Computed values

Cd₄PbTe₄Se (space group Imm2, no. 44); hybrid DFT (HSE06) (remark: doubtful: it includes the strain energy of another functional's geometry); energy of mixing from PbCd4Te5 and PbCd4Se5 in the Imm2 structure: -0.809 meV/atom